Calculated properties

TaNb4Ge3 (I4/mcm); PBEsol; volume per atom 16.3 Å³/atom
ZrNbAlC(11-20) surface (P-6m2), 4.8 Å thick film; r²SCAN+rVV10; surface energy per unit area 2.51 J/m^2
Sn2Si5 (P1), Ge at the Si position (Ge_Si) (site 7 of 10), 1/20 substitution; SCAN; N(E) within ~0.4 eV of E_F 0.086 states/eV per atom
KMnVF6 (P312); r2SCAN; net spin moment 0.78 Bohr magnetons per atom
Zn2CdHgTe2Se2 (C2); HSE06; energy of mixing ΔE_mix (reference states: Zn2CdHgSe4 and Zn2CdHgTe4, both in space group I-42m) 9.210 meV per atom
B11 TiAg, Y at the Ti position (Y_Ti), 1/16 substitution; LDA; N(E) within ~0.4 eV of E_F 0.612 states/eV per atom
PdNi4, (110) thin film, approximately 9 Å thick, {100} in cubic notation, with platinum replacing the outermost palladium; HSE06; calculated E_gap 0.00 eV
La3CoGa3Ge2 (P31m), neutral Ge vacancy defect (v_Ge), 27-atom supercell, elemental reference states; PET-OMat-S (machine-learned potential); formation energy E_f 1.48 eV
Zn4S3Se (Cm); B1WC; optical transition energy (median) 7.099 eV
Ca3Mg7Zn2 (R-3m), Ag at the Zn position (Ag_Zn), 1/8 substitution; HSE06; N(E) within ~0.4 eV of E_F 0.488 states/eV per atom
MgHg2Te3 (Cc); MS-B86bl; calculated E_gap 0.42 eV
RbAuSeS2 (C2/c), (100) surface, 12.1 Å film; HSE06; mean NN distance 2.461 Å; minimum atomic pair distance r_min 2.201 Å
Y5Au4Al(110) surface (P4/mmm), 5.0 Å thick film; PBEsol; surface energy per unit area 1.14 J/m^2
NbMoS2Se2 (Cm); rVV10; lowest zone-centre optic mode frequency (negative when imaginary) 111.8 cm^-1
Hf2TaSe6 (R-3); LDA (remark: doubtful: it includes the strain energy of another functional's geometry); enthalpy of formation -1.12 eV per atom
Au2Al, (110) thin film, about 8 Å thick, with indium in place of the outermost aluminum; HSEsol; vacuum work function 4.26 eV
CdSnHg2Se4 (Pmn2_1); MACE-MPA-0 (machine-learned potential); volume per atom 33.1 Å³/atom
Zr2TiMoC4 (C2/m), neutral Ti vacancy defect (v_Ti), supercell of 32 atoms; PBEsol; N(E) within ~0.4 eV of E_F 0.281 states/eV per atom
Ba2AuO2I(11-20) surface (R-3m), 4.3 Å thick film; BEEF-vdW; electron affinity (EA) 2.08 eV
Sb2OS2 (Cmc2_1); PBEsol (remark: without LO-TO splitting); highest-frequency Γ mode without LO–TO splitting 462 cm^-1
Sr2Cu3Ga4Ge (P-4m2), Sn at the Ge position (Sn_Ge), 1/4 substitution; r2SCAN; substitution energy E_sub 0.05 eV
ordered HgSe0.4Te0.6(100) surface (I-4m2), 6.8 Å thick film; PBEsol+D3(BJ); E_vac − E_VBM 4.91 eV
CuSnBiTe3(110) surface (P2_1/m), 7.7 Å thick film; vdW-DF2; electron affinity (EA) 4.03 eV
CuNb2O6 (P-1); r²SCAN+D3(BJ) (remark: not the ground state; doubtful: it includes the strain energy of another functional's geometry); enthalpy of formation -2.37 eV per atom
Cu2CdSiS2Se2 (C2), Bi at the Cd position (Bi_Cd), 1/4 substitution; RS-DDH; calculated HOMO-LUMO gap 0.000 eV
CaLa3Se4 (Cmmm), P substituting for Se (next to 2 Ca and 4 La), 1 in 16; r²SCAN+D3(BJ); N(E) within ~0.4 eV of E_F 0.489 states/eV per atom
Hf2TiNi2 (Immm); PBEsol; bulk modulus K 148 GPa
PtNiAl3(11-20) surface (P3m1), 4.1 Å thick film; r2SCAN; N(E) within ~0.2 eV of E_F 0.610 states/eV per atom
MgIn2SeSTe2 (P1); PBE0-1/3; calculated E_gap 3.18 eV
In3Al2P3Sb2 (Cm), N substituting for P (site 3 of 3), 1 in 9; PBEsol; calculated HOMO-LUMO gap 0.000 eV
4H hexagonal Ag, Sn substitutional (Sn_Ag) (site 1 of 2), 1/36 substitution; r2SCAN (remark: doubtful); substitution energy E_sub -0.19 eV
AlSnO3 (P-31m); mBEEF; calculated E_gap 2.56 eV